compound	space group	theory	result
MgRuB	Fddd	r2SCAN meta-GGA	reflectance (450 nm) 49 %; reflectance (550 nm) 50 %; reflectance (633 nm) 51 %; reflectance (650 nm) 51 %
YRh2Bi2	Pmmn	r2SCAN meta-GGA	mean Bader basin volume (Y) 15.3 Å³; mean Bader basin volume (Rh) 21.7 Å³; mean Bader basin volume (Bi) 26.8 Å³
tetragonal Ta2Ru5B2P	P4/mbm	r2SCAN meta-GGA	unscreened plasma energy of free electrons 3.31 eV; least unscreened plasma energy over polarisations 1.98 eV; sunlight absorbed by an opaque piece 47 %; daylight through a 10 nm film 16 %; width of hyperbolic range 0.09 eV; mean interband ε2 from 800 to 2500 nm 15
monoclinic Pd5Si	C2/m	r2SCAN meta-GGA	interband ε2 (3 eV) 11; interband ε2 (5 eV) 5.3
hexagonal Zr3AsP2	P63/mmc	r2SCAN meta-GGA	permittivity at 633 nm (ε1) -5.3; permittivity at 633 nm (ε2) 12
monoclinic Cs4Ga5Al	C2	r2SCAN meta-GGA	energy of formation -0.14 eV per atom
tetragonal Li2Cu2O(SO4)2	P42	r2SCAN meta-GGA	elastic constant (C11) 66.2 GPa; elastic constant (C12) 11.8 GPa; elastic constant (C13) 24.0 GPa; elastic constant (C33) 145 GPa; elastic constant (C44) 17.5 GPa; elastic constant (C66) 30.9 GPa
monoclinic La8Cu2Zn	C2/m	r2SCAN meta-GGA	elastic constant (C46) -1.3 GPa
Sr3LaAl8	R3m	r2SCAN meta-GGA	mean Bader charge (Sr) 1.20 e; mean Bader charge (La) 1.13 e; mean Bader charge (Al) -0.59 e
monoclinic ZrTiSi2	P21/m	r2SCAN meta-GGA	reflectance (450 nm) 45 %; reflectance (550 nm) 47 %; reflectance (633 nm) 50 %; reflectance (650 nm) 51 %
orthorhombic Ti3RhPd2	Pmmm	r2SCAN meta-GGA	energy of formation -0.60 eV per atom
orthorhombic TlBi2UO8	Cmmm	r2SCAN meta-GGA	calculated band gap 0.00 eV
tetragonal HfSiTe	P4/nmm	r2SCAN+rVV10	interband ε2 (3 eV) 12; interband ε2 (5 eV) 13
monoclinic CuScSnTe3	P21/m	r2SCAN+rVV10	nearest neighbours (Cu–Te) 2.64 Å; nearest neighbours (Sc–Te) 2.87 Å; nearest neighbours (Sn–Te) 3.20 Å
tetragonal CrCo5Ga4	P4/mmm	r2SCAN meta-GGA	electrons per atom (filled shells, Cr 3d) 5.1; band centre from the Fermi level (filled shells, Cr 3d) -2.01 eV; electrons per atom (filled shells, Co 3d) 8.0; band centre from the Fermi level (filled shells, Co 3d) -1.87 eV; electrons per atom (filled shells, Ga 4s) 1.1; band centre from the Fermi level (filled shells, Ga 4s) -7.71 eV
tetragonal Ti3Au4Sn4	I-42m	HSE06 hybrid DFT	calculated band gap 0.60 eV